DFT results

* Y4Ti3O12 (P1): DFT (r2SCAN) modulus of rigidity (G) 76 GPa, Young's modulus E 195 GPa
* GaS2 (P-1): r2SCAN+D4 modulus of rigidity (G) 15 GPa, Young's modulus E 38 GPa
* Cs3MnBr5 (#140): DFT (r2SCAN) modulus of rigidity (G) 7 GPa, Young's modulus E 17 GPa
* NbPt2 (#71): DFT (PBEsol) modulus of rigidity (G) 124 GPa, Young's modulus E 323 GPa
* La2Zr3Si4 (P21/c): DFT (r2SCAN) modulus of rigidity (G) 64 GPa, Young's modulus E 158 GPa
* Ba2Pd(AsO4)2 (#12): DFT (r2SCAN) modulus of rigidity (G) 21 GPa, Young's modulus E 55 GPa
* ScNi (Pm-3m): DFT (PBEsol) modulus of rigidity (G) 50 GPa, Young's modulus E 132 GPa
* Ho4GaS3 (#221): DFT (r2SCAN) modulus of rigidity (G) 59 GPa, Young's modulus E 146 GPa
* zavaritskite (bismuth oxyfluoride): r2SCAN+rVV10 modulus of rigidity (G) 35 GPa, Young's modulus E 94 GPa
* zircon-type TmCrO4: r2SCAN+U modulus of rigidity (G) 56 GPa, Young's modulus E 150 GPa
* BeZnGe2As4 (#82): DFT (r2SCAN) modulus of rigidity (G) 51 GPa, Young's modulus E 123 GPa
* ThCo2Ga3 (#191): DFT (r2SCAN) modulus of rigidity (G) 60 GPa, Young's modulus E 155 GPa